DFT results

| Formula | Symmetry | System | Functional | Remark | Result |
|---|---|---|---|---|---|
| Na₃Ba₃AsSb₂ | P6̄2m, no. 189 | - | PET-OMat-S (machine-learned potential) | - | G_VRH 17.24 GPa; Hill Young's modulus EH 42.56 GPa; single-crystal elastic constant C11 45.59 GPa; single-crystal elastic constant C12 14.93 GPa; single-crystal elastic constant C13 17.21 GPa; single-crystal elastic constant C33 51.36 GPa |
| Ba₂CuAgO₈ | P1, no. 1 | - | DFT-HSE06 | - | D_calc 5.191 g/cm³; mean nearest-neighbour distance 1.786 angstrom; a-axis length 4.755 angstrom; b lattice parameter 6.112 angstrom; mean Cu–neighbor distance (4 nearest neighbors) 1.842 angstrom; mean Ag–neighbor distance (4 nearest neighbors) 1.998 angstrom |
| Ti₂Ru₃Sb₂ | R3m, no. 160 | - | optB88-vdW | - | harmonic mean of the directional hole effective masses 0.780 mₑ |
| Hf₂Sn | I4/mcm, no. 140 | - | PET-OMat-S (machine-learned potential) | - | G_VRH 55.95 GPa; Hill Young's modulus EH 143.3 GPa; single-crystal elastic constant C11 166.3 GPa; single-crystal elastic constant C12 76.58 GPa; single-crystal elastic constant C13 74.30 GPa; single-crystal elastic constant C33 202.7 GPa |
| NbIr₃ | P6₃/mmc, no. 194 | in the unit cell of WIr₃ | PET-OMat-S (machine-learned potential) | without LO-TO splitting | highest Γ-point phonon frequency 222 cm-1 |
| AlSiS₃ | P3̄1m, no. 162 | - | DFT-r2SCAN | - | me* 0.44 mₑ |
| BaZrN₂ | I4̄2d, no. 122 | - | DFT-r2SCAN | - | mean clamped-ion dielectric constant 6.223; isotropically averaged refractive index n(λ → ∞) 2.495; signed birefringence (nε − nω) -0.126 |
| Ta₂VFeCo₂ | C2/m, no. 12 | - | DFT-HSE06 | without LO-TO splitting | highest Γ-point phonon frequency 365 cm-1 |
| Ti₂Cu₂C | R3̄m, no. 166 | in the unit cell of Ti₂Au₂C | LAK | - | density of states within about 0.2 eV of the Fermi energy 0.506 states/eV per atom |
| Pb2CdSSe2 | P-3m1 | - | TM | - | harmonic mean of the directional hole effective masses 0.355 mₑ |
| Ta10AgAu | C2/m | - | PET-OMat-S (machine-learned potential) | - | S-wave velocity of the polycrystalline material 1.868 km s⁻¹; Debye temperature from elastic wave velocities 238.6 K |
| KCuC₂ | P4/mmm, no. 123 | - | SG4 | - | single-crystal elastic constant C13 1.02 GPa; single-crystal elastic constant C33 349.2 GPa; single-crystal elastic constant C44 2.30 GPa; VRH Poisson's ratio 0.283 |